When Mo₂Re(001) surface (Fmmm, no. 69) (d_slab = 6.6 Å) is calculated with LDA (remark: doubtful: it includes the strain energy of another functional's geometry), the γ_surf is 3.40 J/m2. We ran PET-OMat-S (machine-learned potential) on a neutral C vacancy (5-fold site) in ScAl3C3 (P63/mmc) (42-atom cell, from the pure elements) and found that its ΔE_f is 2.10 eV. When Al₄As₃B₄N₄Sb (P6̄m2, no. 187) is calculated with PBE+D3(BJ) (remark: doubtful), the harmonic mean of the directional hole effective masses is 0.189 m₀. We ran r2SCAN on the neutral Al self-interstitial in Al₆N₈SiZn (Pm, no. 6) (32-atom host supercell) and found that its computed energy separation between the highest filled and lowest empty states is 0.202 eV. We ran PBE on a thin (110)-oriented layer of NTi (thickness ≈ 9 Å, Ta substituted for the outermost Ti) and found that its work function is 4.16 eV. When Ta2WSi6 (C222) is calculated with PBE, the electronic density of states near the Fermi level (within about 0.2 eV) is 0.290 states/eV per atom, the polycrystalline shear modulus in the Voigt-Reuss-Hill approximation is 147.2 GPa and the isotropic Young's modulus in the Voigt–Reuss–Hill (VRH) scheme is 352.8 GPa. We ran r2SCAN on a neutral Mo vacancy in NbMoC2 (Pmm2) (32-atom cell) and found that its electronic density of states near the Fermi level (within about 0.4 eV) is 0.467 states/eV per atom. We ran r2SCAN on GeHfO₈Si₂ (I4̄m2, no. 119) and found that its harmonic mean of the directional hole effective masses is 1.973 m₀ and its ω_max(Γ) of the simulation cell is 1091 cm⁻¹.